Computed values

CdS (P63mc), on the lattice of CdSe by DFT (PBE) => electron effective mass m* 0.10 m_0 [measured: unstrained CdS (hexagonal, P63mc): electron mass = 0.21 m_e]
PbHgSeTe (P3m1) by GLLB-SC => electron effective mass m* 0.20 m_0
ZrTi3O8 (C222), +1.2% shear strain between [100] and [010] by DFT (r2SCAN) (remark: doubtful: the cells may differ in a second way, such as a distortion that only some of them made, so their differences needn't come from the stated change) => electron effective mass m* 0.75 m_0
monoclinic ScCu₂InO₄ (C2/m), uniaxial strain ∥ [001]: +1.5%, transverse dimensions constant by GLLB-SC => electron effective mass m* 0.52 m_0